DFT results

Task: estimate the r2SCAN+rVV10 result for Ca2Sn3Bi3 in P-62m, #189.
Answer: perceptual lightness L* 84, a* coordinate in CIELAB color space -3, b* (CIELAB color) 0.00 and CIE 1976 a,b chroma 3